Simulation summary

According to PBEsol, InAl$_2$P$_2$Sb (I$\bar{4}$m2) has a softest optical mode frequency at q = 0 (negative if unstable) of 66.11 cm^-1.